First-principles data

Calculations on FrTe (Pbam) with HSE yield a lattice constant a of 6.369 Å, a lattice constant b of 12.05 Å and a lattice constant c of 5.094 Å. Calculations on a Fe-for-Al substitution in γ-titanium monoaluminide (P4/mmm) (on 1 of 16 sublattice sites) with LDA (remark: doubtful: it includes the strain energy of another functional's geometry) yield a substitution energy of 0.44 eV. Calculations on a Hf-for-Zr substitution in Ni4P2Zr (P4_2/mnm) (on 1 of 4 sublattice sites) with r²SCAN (remark: doubtful: the average over energy may be far from the value at the Fermi level itself, and can even change the other way) yield a density of states within about 0.4 eV of the Fermi level of 0.671 states/eV per atom. With TM, we obtain for a Zr-for-Sc substitution in La3ScZn4 (P4/mmm) (on 1 of 4 sublattice sites) a density of states within about 0.4 eV of the Fermi level of 0.980 states/eV per atom. Calculations on V4InC2As (P-6m2) with r2SCAN+SOC yield a density of states within about 0.2 eV of the Fermi level of 0.614 states/eV per atom. With evGW0@PBEsol, we obtain for ordered Ba0.5Sr0.5In2O4 (Pm) a median energy of the optical transitions of 9.777 eV. With PET-MAD-S 1.6+D3(BJ) (machine-learned potential), we obtain for a Te-for-Sb substitution (site 2 of 2) in ordered In0.75Al0.25As0.5Sb0.5 (P3m1) (on 1 of 8 sublattice sites) a substitution energy of -0.46 eV. Calculations on a neutral Sc antisite on the Pt site (next to 1 Al, 5 Ga and 3 Sc) in ordered ScPtGa1.5Al0.5 (Cm) (pure-element reservoirs, 32-atom supercell) with GGA-PBEsol yield a defect formation energy of 3.42 eV.